Simulation summary

* AlIrZr (Amm2), (100) surface plane: DFT-r2SCAN r²SCAN adsorption energy of H -0.736 eV
* Al4Fe3Mn (I4/mmm), (110) surface plane, slab: large: DFT-r2SCAN r²SCAN adsorption energy of H -0.482 eV, r2SCAN-calculated adsorption energy E_ads for CO -2.13 eV, r2SCAN adsorption energy of H relative to that of CO 1.65 eV
* GeMn4P (Pnma), (114) surface plane: DFT-r2SCAN r²SCAN adsorption energy of H -0.88 eV, r²SCAN adsorption energy of N -0.96 eV, r2SCAN adsorption energy of H relative to that of N 0.079 eV
* CHf2Sn MAX phase (P63/mmc), (0001) surface plane: DFT-r2SCAN r²SCAN adsorption energy of H -1.58 eV
* Pt3Te2 (R32), (10-11) surface plane: DFT-r2SCAN r²SCAN adsorption energy of H -0.16 eV, r²SCAN adsorption energy of S 0.067 eV, r2SCAN adsorption energy of H relative to that of S -0.23 eV
* As2CsCu3K2 (R-3m), (0001) surface plane: DFT-r2SCAN r²SCAN adsorption energy of H 0.72 eV, r²SCAN adsorption energy of O 0.55 eV, r2SCAN adsorption energy of H relative to that of O 0.17 eV
* Ca7O2Sn3 (Cmmm), (010) surface plane: DFT-r2SCAN r²SCAN adsorption energy of H -0.25 eV
* face-centered cubic Pt, (100) surface plane, slab: large: DFT-r2SCAN r²SCAN adsorption energy of H -0.75 eV